Calculated properties

When Si_P substitutional defect at a 90° Shockley partial with Ga core in GaP (F4̄3m, no. 216) (Burgers vector 1/6⟨112⟩, line along ⟨110⟩, glide plane (111), core structure: glide set, with the double-period reconstruction, one defect per 15.4 Å of line) is calculated with HSE06 on r2SCAN geometries (remark: the same calculation in r2SCAN missed its lab check in Si; only the best place tried, as it's hardly bound or is repelled; includes the potential of a charged line, which depends on the cell), the binding energy to the dislocation (positive if they attract, Fermi level at mid-gap, charge +1 at the core and -1 in the bulk) is 0.26 eV.

We ran DFT (r2SCAN) on N_i at the core of the undissociated screw dislocation in Ge (Fd3̄m, no. 227) (Burgers vector 1/2⟨110⟩, line along ⟨110⟩, core structure: glide set, reconstructed with a double period, one defect per 16.1 Å of line) (remark: this method missed its lab check in Si) and found that its binding energy to the dislocation (positive if they attract, charge 0) is 1.94 eV.

When Be_i at the Lomer dislocation in Si (Fd3̄m, no. 227) (Burgers vector 1/2⟨110⟩, line along ⟨110⟩, glide plane (001), core structure: 5/7 ring, one defect per 15.4 Å of line) is calculated with dielectric-dependent r2SCAN hybrid on r2SCAN geometries (remark: the same calculation in r2SCAN missed its lab check; may be much too strong, as the cell's other dislocations add to the shear; the clean core has a lower form, which was corrected for; the crystal between the cell's cores is strongly sheared), the binding energy to the dislocation (positive if they attract, Fermi level at mid-gap, charge 0 at the core and +1 in the bulk) is 0.97 eV.

When Cd_B substitutional defect at a 90° Shockley partial with As core in BAs (F4̄3m, no. 216) (Burgers vector 1/6⟨112⟩, line along ⟨110⟩, glide plane (111), core structure: glide set, with the double-period reconstruction, one defect per 13.5 Å of line) is calculated with DFT (r2SCAN) (remark: this method missed its lab check in Si; the clean dislocation would itself be charged; includes the potential of a charged line, which depends on the cell), the binding energy to the dislocation (positive if they attract, charge -1) is 2.44 eV.

When Na on Cd's site at the Te core of the Frank partial of interstitial type in CdTe (F4̄3m, no. 216) (b = 1/3⟨111⟩, line direction ⟨110⟩, stacking fault on (111), lowest-energy core structure found, one defect per 18.5 Å of dislocation line) is calculated with HSE06 on r2SCAN geometries (remark: the same calculation in r2SCAN missed its lab check in Si; includes the potential of a charged line, which depends on the cell), the binding energy to the dislocation (positive if they attract, Fermi level 0.33 eV above the valence band) is 1.29 eV and the binding energy to the dislocation (positive if they attract, Fermi level 1.44 eV above the valence band) is 0.57 eV.

When W_Si at an a-type edge threading dislocation in SiC (P6₃mc, no. 186) (4H stacking, [0001] line with b = 1/3⟨11-20⟩, glide on (11̄00), lowest-energy reconstruction found for the core, single defect per 10.1 Å length of dislocation) is calculated with HSE06 on r2SCAN geometries (remark: the same calculation in r2SCAN missed its lab check in Si; may not be converged with the cell's size; a better reconstructed core would probably bind less), the binding energy to the dislocation (positive if they attract, Fermi level at mid-gap, charge 0 at the core and +1 in the bulk) is 3.94 eV, the binding energy to the dislocation (positive if they attract, charge +1) is 3.63 eV and the binding energy to the dislocation (positive if they attract, charge 0) is 4.05 eV.

When Cr on Au's site at the 1/2⟨110⟩ 60° dislocation in Au (Fm-3m) (Burgers vector 1/2⟨110⟩, line along ⟨110⟩, glide plane (111), one defect per 8.7 Å of line) is calculated with r2SCAN on PBEsol geometries (remark: this method missed its lab check in other metals; only the best place tried, as it's hardly bound or is repelled), the binding energy to the dislocation (positive if they attract) is 0.00 eV.

When the As vacancy at the Ga core of the perfect 60° dislocation in GaAs (F-43m) (Burgers vector 1/2⟨110⟩, line along ⟨110⟩, glide plane (111), core structure: glide set, with a 5/7 ring and a single period, one defect per 16.0 Å of line) is calculated with HSE06 on r2SCAN geometries (remark: the same calculation in r2SCAN missed its lab check in Si; includes the potential of a charged line, which depends on the cell), the binding energy to the dislocation (positive if they attract, Fermi level 0.17 eV above the valence band) is 1.37 eV and the binding energy to the dislocation (positive if they attract, Fermi level 1.08 eV above the valence band) is 2.27 eV.

We ran r2SCAN on PBEsol geometries on S_i at the pure edge dislocation, b = (1/2)⟨111⟩, in Ta (Im3̄m, no. 229) (Burgers vector b = 1/2⟨111⟩, ξ = ⟨112⟩, glide on (110), linear defect density of 1 per 8.0 Å) (remark: this method missed its lab check) and found that its binding energy to the dislocation (positive if they attract) is 1.40 eV.

We ran DFT (r2SCAN) on Co_Ga at an a-type edge threading dislocation in GaN (P6₃mc, no. 186) (Burgers vector 1/3⟨11-20⟩, line along [0001], glide plane (1-100), core structure: 5/7 ring, one defect per 10.4 Å of line) (remark: this method missed its lab check in Si; an electronic state is unsure) and found that its binding energy to the dislocation (positive if they attract, Fermi level 51% of the way up the gap, charge +1 at the core and -1 in the bulk) is 1.83 eV, its binding energy to the dislocation (positive if they attract, charge +1) is 2.84 eV and its binding energy to the dislocation (positive if they attract, charge 0) is 1.69 eV.

We ran DFT (r2SCAN) on fluorine interstitial at the Sb-core 30-degree Shockley partial in GaSb (F4̄3m, no. 216) (Burgers vector 1/6⟨112⟩, line along ⟨110⟩, glide plane (111), core structure: glide set, with its core atoms paired along the line, one defect per 17.3 Å of line) (remark: this method missed its lab check in Si; includes the potential of a charged line, which depends on the cell) and found that its binding energy to the dislocation (positive if they attract, Fermi level 0.09 eV above the valence band) is 0.81 eV and its binding energy to the dislocation (positive if they attract, Fermi level 0.36 eV above the valence band) is 0.81 eV.

When nickel interstitial at the In-core 90-degree Shockley partial in InP (F4̄3m, no. 216) (Burgers vector 1/6⟨112⟩, line along ⟨110⟩, glide plane (111), core structure: glide set, with the double-period reconstruction, one defect per 16.7 Å of line) is calculated with DFT (r2SCAN) (remark: this method missed its lab check in Si; the clean core has a lower form, which was corrected for; includes the potential of a charged line, which depends on the cell), the binding energy to the dislocation (positive if they attract, charge +1) is 1.18 eV.

We ran DFT (r2SCAN) on N_P substitutional defect at a 30° Shockley partial with B core in BP (F4̄3m, no. 216) (Burgers vector 1/6⟨112⟩, line along ⟨110⟩, glide plane (111), core structure: glide set, with its core atoms paired along the line, one defect per 12.8 Å of line) (remark: this method missed its lab check in Si) and found that its binding energy to the dislocation (positive if they attract, charge 0) is 0.62 eV.

We ran HSE06 on r2SCAN geometries on Ge_Al substitutional defect at a 30° Shockley partial with Sb core in AlSb (F4̄3m, no. 216) (Burgers vector 1/6⟨112⟩, line along ⟨110⟩, glide plane (111), core structure: glide set, with its core atoms paired along the line, one defect per 17.5 Å of line) (remark: the same calculation in r2SCAN missed its lab check in Si; the core shifts or is rebuilt, so it depends on the defects' spacing; includes the potential of a charged line, which depends on the cell) and found that its binding energy to the dislocation (positive if they attract, Fermi level 0.14 eV above the valence band) is 0.02 eV and its binding energy to the dislocation (positive if they attract, Fermi level 1.01 eV above the valence band) is 0.47 eV.

We ran HSE06 on r2SCAN geometries on C on N's site at the perfect basal screw dislocation in AlN (P63mc) (Burgers vector 1/3⟨11-20⟩, line along ⟨11-20⟩, core structure: shuffle set, in the middle of a six-membered ring, one defect per 12.4 Å of line) (remark: the same calculation in r2SCAN missed its lab check in Si) and found that its binding energy to the dislocation (positive if they attract, Fermi level 0.27 eV above the valence band) is 4.56 eV and its binding energy to the dislocation (positive if they attract, Fermi level 5.28 eV above the valence band) is 0.76 eV.